Relaxed structures from a DFT study of the gas-phase oxidative addition IrCp(CO) + Cl2 → IrCpCl2(CO)

They can include metastable forms and fragments. Learned potentials proposed many of the starting structures.

A free molecule (6 C, 2 Cl, 5 H, 1 Ir and 1 O atoms, singlet), relaxed in ωB97X-D3(BJ):
15
pbc="F F F"
Ir -0.633 0.367 -0.369
C 1.281 -0.674 -0.548
H 1.867 -0.757 -1.461
C 0.316 -1.629 -0.068
H -0.037 -2.497 -0.625
C -0.205 -1.178 1.165
H -1.003 -1.65 1.736
C 0.444 0.076 1.495
H 0.262 0.676 2.385
C 1.377 0.36 0.451
H 2.03 1.231 0.404
C -0.604 2.041 -1.238
O -0.577 3.051 -1.757
Cl -2.655 1.022 0.626
Cl -1.863 -0.44 -2.195

The reactants' complex (6 C, 2 Cl, 5 H, 1 Ir and 1 O atoms, triplet), relaxed in ωB97X-D3(BJ):
15
pbc="F F F"
Ir -0.322 0.619 -0.614
C 1.507 0.34 0.727
H 2.157 1.16 1.029
C 0.34 -0.103 1.421
H -0.05 0.318 2.347
C -0.225 -1.197 0.689
H -1.105 -1.773 0.973
C 0.608 -1.434 -0.454
H 0.459 -2.207 -1.207
C 1.674 -0.485 -0.43
H 2.472 -0.403 -1.166
C -0.175 2.135 -1.689
O -0.001 3.067 -2.341
Cl -3.836 -0.674 -0.365
Cl -3.504 0.637 1.081
